r²SCAN+rVV10 gives the etch step (*Ge)2(*GeI)GeI + HF(g) → (*Ge)2GeIF + *GeHI (HF breaking the Ge-Ge dimer bond) on dimer-reconstructed Ge(100)-(2×1) surface with each dimer atom capped by one I (1.28 nm² cell) a germanium-fluorine distance in the transition-state geometry, for the bond that forms of 2.00 Å, a germanium-hydrogen distance in the transition-state geometry, for the bond that forms of 1.77 Å, a r(F-H) at the TS, bond broken of 1.15 Å, a Ge···Ge separation in the transition state, a bond that is broken of 3.31 Å and a lower bound on the imaginary frequency of the transition state of 734 cm⁻¹.